Calculated properties

cubic F3InMg (space group Pm-3m); DFT (r2SCAN); density: 4.82 g/cm³; ΔE vs. competing phases: 95 meV atom⁻¹; atomisation energy per atom: 4.30 eV per atom